Relaxed structures from a DFT study of interstitial O near the interface of amorphous Al2O3 on amorphous InGa3Zn2O8

They can include metastable forms and reference structures, such as a clean host or a free molecule. Learned potentials proposed many of the starting structures, and made any amorphous part.

A periodic cell (Al104Ga60In20O317Zn40, charge -2), relaxed in HSE06:
541
Lattice="11 11 0 -11 11 0 0 0 25.3497" pbc="T T T"
Ga -2.632 3.939 0.226
O -3.131 9.354 0.222
O 7.878 9.35 0.226
Ga -2.63 14.936 0.219
O 0.277 9.905 0.275
O 0.287 20.901 0.284
In 2.528 3.901 0.39
In 2.522 14.898 0.408
O -5.382 7.189 0.709
O 5.629 7.192 0.732
Zn -3.465 11.295 0.685
Zn 7.558 11.294 0.689
Zn -7.401 11.679 0.668
Zn 3.577 11.685 0.668
Ga -1.414 9.079 0.928
Ga -5.459 16.236 0.927
Ga -1.407 20.069 0.931
Ga 3.43 7.34 0.978
Ga 5.542 16.234 0.951
Ga 3.452 18.333 0.976
O -2.054 5.499 1.129
O 3.686 5.473 1.103
O -2.043 16.485 1.139
O 3.688 16.465 1.11
In -0.027 6.198 1.202
O 1.51 7.725 1.157
O -5.205 14.172 1.188
O 5.797 14.173 1.207
In -0.015 17.183 1.239
O 1.522 18.71 1.173
O -2.021 2.86 1.601
O -2.023 13.852 1.592
O 0.35 1.006 1.738
Zn -0.07 2.892 1.661
O -7.709 10.122 1.745
O 3.29 10.13 1.747
O 0.336 11.991 1.73
O -8.016 13.308 1.656
O 2.973 13.306 1.673
Zn -0.074 13.877 1.657
Zn -9.548 9.678 1.891
Zn 1.448 9.703 1.882
O -2.013 10.531 2.141
O 9.002 10.532 2.141
O -4.715 11.329 2.179
O 6.307 11.332 2.174
O 0.749 4.508 2.309
O -1.112 7.79 2.328
O 0.758 15.473 2.335
O -1.109 18.785 2.332
Ga -4.948 13.076 2.601
Ga 6.06 13.068 2.615
O -7.059 7.815 2.742
O 3.941 7.834 2.739
O -5.01 5.506 2.782
Zn -2.685 6.384 2.781
O -4.997 16.5 2.759
Zn -2.684 17.387 2.78
O -3.738 7.984 3.106
O 7.271 7.996 3.081
Ga -0.706 11.378 3.138
Ga 10.309 11.377 3.134
Zn -2.312 3.605 3.317
Ga -5.38 7.285 3.313
Ga 5.631 7.285 3.259
Zn -2.307 14.624 3.298
Ga -8.163 13.015 3.438
Ga -7.142 9.877 3.459
Ga 3.875 9.88 3.458
In -3.702 9.995 3.472
In 7.326 10.002 3.473
Ga 2.848 13.016 3.458
O 0.398 9.847 3.591
O 0.388 20.829 3.589
O -6.333 13.516 3.848
O 1.025 6.78 3.867
O -3.714 13.391 3.936
O 4.678 13.508 3.866
Zn 4.81 15.542 3.921
Zn -6.182 15.551 3.9
O 0.973 17.725 3.878
Ga 1.301 4.868 4.031
Ga -0.254 8.085 3.95
O 7.284 13.369 3.968
Ga -0.273 19.068 3.969
O -8.139 11.356 4.131
O 2.88 11.355 4.131
Ga 1.284 15.814 4.073
O -0.996 1.831 4.267
O -2.317 5.197 4.304
Zn 2.873 7.166 4.344
O -0.996 12.836 4.276
O -2.309 16.204 4.304
Zn 2.829 18.125 4.296
O -5.57 9.745 4.382
O 5.459 9.801 4.372
O 1.77 2.99 4.514
O 3.145 5.22 4.634
O 1.778 13.95 4.571
O 3.127 16.195 4.65
O -2.342 10.648 4.94
O -8.026 8.912 5.004
O 8.657 10.639 4.975
O -5.872 7.207 5.133
O 5.173 7.24 5.099
O 3.04 8.945 5.05
Zn -9.387 10.317 5.126
Zn 1.638 10.318 5.126
Ga -2.692 12.48 5.226
Ga 8.331 12.474 5.263
O -0.922 8.025 5.628
Ga -5.503 13.41 5.562
Ga 5.522 13.395 5.578
O -5.077 15.221 5.599
O 5.928 15.215 5.618
O -0.972 18.982 5.63
O 0.545 4.752 5.75
Zn -0.266 2.956 5.803
O 0.542 15.689 5.809
Zn -0.31 13.919 5.874
Ga -6.379 8.837 5.974
Ga 4.753 8.896 5.971
O -4.347 12.107 6.132
In -3.176 4.946 6.229
O 6.706 12.155 6.228
In -3.189 15.952 6.22
Zn 4.851 5.885 6.366
Zn 4.825 16.835 6.392
O -2.181 2.832 6.507
In 2.48 3.88 6.456
O -2.241 13.822 6.495
In 2.455 14.84 6.515
Zn -0.214 6.345 6.59
Zn -0.24 17.314 6.608
In -1.872 9.547 6.709
In 9.103 9.499 6.739
O 0.636 10.289 6.718
O -6.949 13.414 6.712
O 4.064 13.418 6.73
O 0.595 21.254 6.701
O -6.458 10.413 6.997
O 4.684 10.462 7.03
O 7.073 9.049 7.186
O -3.887 9.135 7.2
O 1.015 2.575 7.338
O -1.79 5.745 7.446
Ga -4.692 10.768 7.437
O 0.953 13.478 7.447
O 1.346 18.062 7.447
O 1.36 7.057 7.518
O -1.789 16.664 7.468
O -4.668 5.995 7.612
Ga 6.483 10.773 7.561
O -4.669 16.983 7.614
O 3.675 5.081 7.668
O 4.277 8.046 7.749
Zn -9.558 11.661 7.714
O 3.642 16.077 7.715
O -6.758 8.025 7.779
Ga 0.905 8.757 7.812
Zn 1.518 11.624 7.766
Ga 0.856 19.741 7.819
O -2.154 11.231 8.092
O 8.627 11.118 8.166
Ga -6.6 12.871 8.429
Ga 4.476 12.884 8.435
O -0.848 8.863 8.482
In -2.973 13.194 8.484
In 8.08 13.19 8.502
O -0.882 19.806 8.517
Ga 3.932 9.773 8.636
Zn 2.959 6.699 8.669
Ga -7.146 9.766 8.7
O -4.896 12.162 8.7
Zn 2.897 17.707 8.652
In 6.196 7.75 8.804
In -4.79 7.785 8.76
O -7.894 11.675 8.849
O 6.141 12.18 8.8
O 2.117 9.469 8.945
O 3.164 11.714 8.867
Ga -5.585 15.782 8.887
Ga 5.473 15.8 8.919
O -3.854 3.983 9.004
O -8.95 9.402 8.993
O -3.904 14.96 9.005
Ga 0.356 2.825 9.107
O 0.165 0.958 9.238
Zn -2.189 5.172 9.226
Ga 0.351 13.738 9.224
Zn -2.264 16.145 9.26
O -1.359 3.294 9.483
O -5.436 9.702 9.536
O -1.371 14.199 9.529
O 5.573 9.689 9.604
O -6.548 14.262 9.619
O 4.489 14.283 9.626
O 0.271 11.858 9.685
O 1.631 3.976 9.78
Ga -1.401 10.944 9.797
O 1.623 14.925 9.823
O 4.811 6.252 9.886
O -3.159 7.25 9.938
Ga -1.457 7.915 9.931
Ga 9.69 10.942 9.926
O -6.024 6.26 9.955
O -3.217 18.051 9.972
Ga -1.554 18.837 9.95
O -0.812 6.273 10.323
Zn -9.166 10.978 10.349
Zn 1.96 11.026 10.348
O -0.814 17.217 10.282
Zn -4.707 11.237 10.562
Zn 6.349 11.242 10.63
O -2.78 12.004 10.566
O 8.285 12.067 10.606
O 2.322 17.862 10.634
O 2.288 6.914 10.738
Ga 3.053 3.31 10.813
Ga 3.094 14.31 10.809
O -1.214 9.481 11
O -1.643 20.353 11.018
In 0.819 16.41 11.145
In 0.824 5.425 11.187
O -7.806 9.803 11.253
O 2.992 9.803 11.384
O -10.751 10.943 11.49
O -8.553 12.734 11.525
O 2.434 12.73 11.511
In -1.892 2.693 11.657
Ga 4.234 6.401 11.682
In -1.873 13.606 11.682
Ga 4.408 17.346 11.72
Zn -3.219 6.342 11.753
Ga 2.369 19.321 11.825
O -0.032 3.611 11.889
Zn -3.342 17.22 11.858
O 3.478 4.653 12.023
Ga 2.184 8.327 12.002
O -0.041 14.565 12.007
O 3.552 15.639 12.014
O -5.663 11.973 12.065
O 5.309 12.025 12.091
O -2.957 15.349 12.143
O -2.855 4.493 12.176
O 5.896 7.014 12.273
O -4.962 6.962 12.39
Zn -7.363 11.194 12.503
Ga -0.55 20.685 12.548
Zn 3.671 11.155 12.571
Ga 1.016 1.403 12.761
O -0.73 12.092 12.819
Ga 1.053 12.539 12.791
O 0.773 19.349 12.847
Ga -1.178 9.105 12.862
O -2.548 7.87 12.963
O 0.575 8.288 13.003
O 3.52 18.444 13.003
O -0.805 1.537 13.111
O 3.404 7.449 13.079
O 0.768 16.636 13.225
O 0.629 5.581 13.316
Ga 6.101 12.929 13.439
O 1.94 11.06 13.524
Ga -4.853 12.772 13.456
O -2.711 18.251 13.474
Al 0.045 3.948 13.646
Ga 6.65 8.14 13.577
Ga -4.304 8.263 13.559
O -9.011 11.022 13.578
O -3.003 13.077 13.675
O 7.901 13.185 13.692
O -5.115 14.564 13.689
O 5.902 14.731 13.717
Al 0.13 15.089 13.75
Zn 4.047 4.124 13.769
O 6.535 9.95 13.783
Zn 4.024 15.171 13.787
Al -3.21 4.087 13.868
O -4.443 10.05 13.858
Al -3.279 14.991 13.856
O 1.313 2.788 14.026
O 1.354 13.828 14.011
Al 0.79 18.09 14.144
O 9.751 10.112 14.192
Al 0.664 7.003 14.286
O -1.304 10.042 14.439
O -1.481 15.136 14.499
O -1.458 4.038 14.6
Ga -1.578 11.967 14.593
Ga 9.378 12.059 14.674
O -3.519 5.604 14.822
Al -7.248 7.504 14.837
Al 3.677 7.486 14.895
O -3.684 16.352 14.961
O 4.12 5.678 15.05
O -5.241 7.609 15.112
O 5.714 7.563 15.136
O -7.633 9.283 15.146
O 3.364 9.32 15.105
O 5.48 12.342 15.133
O 4.185 16.71 15.061
O -0.615 18.313 15.11
Al -8.987 10.463 15.223
Al 2.007 10.488 15.165
O -5.497 12.339 15.188
Al -2.262 17.535 15.202
O 2.019 6.791 15.331
O -0.707 7.297 15.322
Al 6.467 10.816 15.281
O 2.092 17.832 15.26
Al -4.523 10.843 15.402
O 3.257 3.412 15.539
O 3.277 14.446 15.53
Al -5.138 5.779 15.647
Al -1.062 19.98 15.57
Al 5.749 5.775 15.743
Al 1.466 2.513 15.82
Al -2.253 6.508 15.757
O -0.459 12.984 15.828
Al 1.459 13.543 15.8
Al 2.503 5.115 15.902
Al -1.058 9.012 15.941
O 8.069 11.354 15.905
O 0.814 15.323 15.872
Al 2.503 16.161 15.871
O -0.454 1.924 15.991
O 0.674 9.673 16.046
O -2.916 11.38 15.953
O 2.282 11.982 16.048
O -2.675 19.238 15.986
O 0.582 20.677 16.042
O 0.83 4.269 16.108
O -2.742 8.233 16.114
O -8.726 11.96 16.081
Al -6.227 13.705 16.21
Al 4.79 13.71 16.173
Al -1.127 14.707 16.32
Al -1.091 3.618 16.4
O 5.771 9.786 16.511
O 5.839 15.122 16.51
O -5.27 9.796 16.579
O -5.253 15.133 16.619
Al 6.695 8.217 16.706
Al 4.1 9.361 16.735
Al -4.418 8.208 16.765
Al -6.938 9.345 16.792
O -1.934 16.315 16.798
O -1.967 5.198 16.947
O -2.833 13.95 16.869
O -2.846 2.875 16.955
O 4.005 7.649 16.986
O -6.889 7.634 17.059
O -4.271 6.374 17.189
Al -3.583 15.546 17.212
O -4.34 17.419 17.215
Al -3.624 4.413 17.37
Al 8.045 12.216 17.48
Al -2.957 12.308 17.465
O 2.658 5.313 17.642
O -8.14 10.182 17.637
O 2.941 10.218 17.634
O 2.618 16.314 17.614
O -6.66 12.908 17.683
O 4.364 12.96 17.671
O 1.607 2.553 17.829
Al 1.181 9.644 17.769
O 1.602 13.597 17.769
Al 1.076 20.613 17.805
Al -8.293 12.018 17.943
Al 2.737 12.048 17.905
O -0.753 9.15 18.112
O -0.628 3.497 18.249
Al 2.891 6.984 18.159
O -0.606 14.532 18.169
Al 2.91 17.979 18.162
O 1.463 18.951 18.228
Al 1.231 4.344 18.273
O 1.45 7.99 18.262
O 6.606 11.634 18.328
O -4.372 11.665 18.325
O 6.971 8.576 18.439
Al 1.246 15.364 18.357
O -0.673 20.141 18.361
Al -0.008 1.826 18.545
O -4.1 8.535 18.491
O 9.418 11.836 18.522
O -1.559 11.887 18.477
Al -0.002 12.862 18.521
O 0.192 5.763 18.602
O -10.046 11.231 18.62
O 0.967 11.242 18.57
O 0.205 16.759 18.669
Al -3.678 6.837 18.942
Al -1.472 16.099 18.94
Al -3.662 17.852 18.903
Al -1.454 5.076 18.967
Al -0.188 7.463 18.971
O -3.394 15.801 19.005
Al -0.19 18.473 19.006
O -3.418 4.79 19.092
O -1.936 6.882 19.099
O -1.933 17.879 19.139
Al -5.798 12.566 19.211
Al 5.204 12.566 19.211
Al -1.458 10.309 19.324
Al -4.544 10.094 19.376
Al 6.47 10.076 19.358
Al 9.531 10.292 19.426
O -6.21 9.383 19.641
O 4.825 9.361 19.647
O -7.536 11.928 19.696
O 3.463 11.944 19.669
O 3.541 6.826 19.776
O 3.547 17.802 19.782
O 1.944 4.272 20.055
O -4.958 6.447 20.11
O 6.059 6.463 20.082
O -4.958 13.932 20.122
O 6.038 13.919 20.137
O 1.984 15.251 20.073
O -2.948 10.107 20.204
O 0.56 12.926 20.236
O 0.535 1.918 20.277
O 8.014 10.099 20.26
Al -9.957 11.178 20.506
Al 1.081 11.177 20.456
Al -4.744 15.718 20.465
Al 6.228 15.706 20.529
Al 4.995 7.838 20.633
Al -6.011 7.852 20.617
O -8.855 9.748 20.615
O 2.19 9.758 20.588
O -5.182 11.487 20.616
O 5.778 11.479 20.622
O -1.148 4.727 20.693
O 0.256 7.519 20.691
Al -7.179 10.46 20.68
Al 3.873 10.481 20.668
O -1.145 15.699 20.677
O 0.258 18.512 20.727
Al 3.017 5.502 20.794
O -0.474 10.361 20.755
Al 3.027 16.503 20.827
O -0.523 21.417 20.866
Al 1.395 3.058 21.228
Al 1.4 14.042 21.242
O 4.449 4.623 21.376
O 4.453 15.606 21.403
Al 0.129 5.837 21.529
Al 1.815 8.158 21.521
Al -4.344 12.848 21.459
Al 6.648 12.82 21.479
Al 0.121 16.829 21.521
Al 1.794 19.156 21.548
O -4.672 8.62 21.588
O 6.316 8.579 21.651
O 1.886 6.266 21.911
O -7.327 8.22 21.874
O 3.676 8.212 21.88
Al -3.301 9.588 21.863
Al 7.68 9.563 21.91
O 1.886 17.252 21.931
O -3.735 4.881 22.04
O 8.324 13.35 21.979
O -2.668 13.351 21.968
O -3.736 15.884 22.01
Al -2.049 4.217 22.149
Al -2.052 15.217 22.137
O -9.896 11.419 22.308
O 1.094 11.424 22.255
O -8.228 13.471 22.25
O 2.773 13.453 22.257
O 0.5 3.997 22.388
O 0.504 14.985 22.391
O -7 10.94 22.477
O 3.999 10.932 22.483
Al -0.285 10.192 22.567
Al -6.776 14.409 22.641
Al -0.291 21.199 22.634
O -1.814 9.066 22.692
Al 4.218 14.39 22.664
O -1.827 20.06 22.744
O -1.12 6.043 22.783
O -3.799 11.095 22.846
O -5.292 13.461 22.834
O 5.705 13.454 22.849
O -1.127 17.028 22.779
O 7.183 11.103 22.856
O 0.905 8.851 23.028
Al -8.421 11.849 23.046
Al 2.565 11.824 23.032
O 0.898 19.841 23.058
Al -4.351 5.777 23.443
O -5.915 6.415 23.429
Al -2.481 12.358 23.449
Al -4.349 16.774 23.423
O 5.083 6.406 23.457
Al -1.671 7.491 23.532
Al -6.706 7.933 23.469
Al 4.302 7.932 23.473
Al -5.53 10.815 23.498
Al 5.458 10.812 23.523
Al 8.516 12.362 23.461
Al -1.667 18.473 23.55
O -1.681 3.775 23.942
O -0.973 11.48 23.858
O 10.018 11.488 23.901
O -1.684 14.769 23.935
O -3.342 7.122 24.02
O -3.34 18.106 24.033
Al 0.086 3.98 24.057
O -5.535 9.157 24.134
Al 0.081 14.977 24.059
O 5.465 9.157 24.16
O -6.885 14.492 24.406
O 4.11 14.486 24.424
O -8.03 8.035 24.633
O 2.97 8.045 24.629
O -8.839 11.575 24.701
O 2.143 11.558 24.685
O -4.307 4.593 24.833
Al 1.133 8.413 24.767
Al -5.232 13.59 24.754
Al 5.764 13.587 24.773
O -4.301 15.588 24.817
Al 1.135 19.395 24.786
O -5.825 11.863 24.885
O 5.16 11.867 24.9
O -3.417 12.9 24.857
O 7.579 12.907 24.867
O 0.977 5.162 24.99
O -0.66 7.723 24.976
Al -4.348 8.195 25.047
O 0.969 16.151 25.009
O -0.652 18.705 24.994
O 0.563 2.611 25.069
Al 6.659 8.188 25.058
O 0.555 13.6 25.064
Al 0.451 0.765 25.228
Al 0.433 11.758 25.212
